Simulation summary

hydrogen-passivated silicon (110) surface outside the reaction site, reaction H2O(g) → OH* + H* (dissociative adsorption) at two bonded surface atoms (bare Si and bare Si), A = 1.25 nm² per surface cell by transition-state theory on r2SCAN+rVV10 (remark: this method missed its lab check on barriers) -> decadic logarithm of the rate per available site in 1/s, from the gas phase over the barrier, at 1 Torr and 600 °C 4.8, decadic logarithm of the rate per available site in 1/s, from the gas phase over the barrier, at 1 Torr and 800 °C 4.3, decadic logarithm of the rate per available site in 1/s, from the gas phase over the barrier, at 1 Torr and 1000 °C 4.1, common logarithm of the rate constant in s⁻¹ for the adsorbed reactant to cross the barrier at 400 °C 9.9, common logarithm of the rate constant in s⁻¹ for the adsorbed reactant to cross the barrier at 600 °C 10.6, common logarithm of the rate constant in s⁻¹ for the adsorbed reactant to cross the barrier at 800 °C 11.0
OH-covered SiO$_2$ (0001) surface (α-quartz model) with 9.7 silanediol-type hydroxyls per nm², counted as OH, etch step (*O)2SiF(OH) + H2O(g) → (*O)SiF(OH)2 + *OH (H2O breaking the Si-O back bond), surface area of 1.44 nm² per cell by transition-state theory on HSE06-D3(BJ)//r2SCAN+rVV10 (remark: r2SCAN+rVV10 missed its lab check on barriers; a higher saddle may lie on the way) -> log10 of the rate in s⁻¹ at which a free site reacts over the barrier with the gas at 1 Torr, 25 °C -16.8, log10 of the rate in s⁻¹ at which a free site reacts over the barrier with the gas at 1 Torr, 250 °C -8.8, log10 of the rate in s⁻¹ at which a free site reacts over the barrier with the gas at 1 Torr, 600 °C -4.4, lg(k/s⁻¹) at 25 °C, reactant already adsorbed -14.2, lg(k/s⁻¹) at 250 °C, reactant already adsorbed -3.1, lg(k/s⁻¹) at 600 °C, reactant already adsorbed 2.8